First-principles data

At the DFT (r2SCAN) level, AgGa8 (I4/mmm) shows a plasma energy of 8.91 eV, a root-mean-square Fermi velocity of 12.7 ×10⁵ m/s, a ρ0λ product of 8.35 ×10⁻¹⁶ Ω m², a lowest plasma frequency ωp of 8.68 eV, a Drude plasma energy (maximum over directions) of 9.35 eV and a resistivity–mean free path product along the best axis of 7.67 ×10⁻¹⁶ Ω m².

At the DFT (r2SCAN) level, NaSrPt6B2 (P6/mmm) shows a product of resistivity and electron mean free path along the least favourable axis of 20.7 ×10⁻¹⁶ Ω m².

According to DFT (r2SCAN), MgFeRhPd (F-43m) has an electronic DOS at the Fermi energy of 0.64 per eV per atom.

According to DFT (r2SCAN), LaMg4Ni (Pmma) has an imaginary part of the interband dielectric function at 0.5 eV of 63, an imaginary part of the interband dielectric function at 0.75 eV of 47, an imaginary part of the interband dielectric function at 1 eV of 36, an imaginary part of the interband dielectric function at 1.25 eV of 31, an imaginary part of the interband dielectric function at 1.5 eV of 26 and an imaginary part of the interband dielectric function at 2 eV of 17.

According to DFT (r2SCAN), Tl2BeGeS4 (I-4) has a mean Bader basin volume V_Bader of Tl of 29.1 Å3, a mean Bader basin volume V_Bader of Be of 2.1 Å3, a mean Bader basin volume V_Bader of Ge of 13.2 Å3 and a mean Bader basin volume V_Bader of S of 28.4 Å3.

At the r²SCAN+rVV10 level, Sn5SbTe4 (I4/mmm) shows an elastic tensor component C11 of 86.9 GPa, an elastic tensor component C12 of 55.3 GPa, an elastic tensor component C13 of 6.9 GPa, an elastic tensor component C33 of 120 GPa, an elastic tensor component C44 of 13.4 GPa and an elastic tensor component C66 of 57.3 GPa.

According to r²SCAN+rVV10, InSn4Se5 (Immm) has a plasma energy of 2.57 eV, a root-mean-square Fermi velocity of 6.29 ×10⁵ m/s, a ρ0λ product of 48.9 ×10⁻¹⁶ Ω m², a lowest plasma frequency ωp of 2.40 eV, a Drude plasma energy (maximum over directions) of 2.79 eV and a resistivity–mean free path product along the best axis of 38.9 ×10⁻¹⁶ Ω m².

According to DFT (r2SCAN), Ba2CuAmO6 (I4/mmm) has an ab-plane effective electron mass of 5.3 mₑ.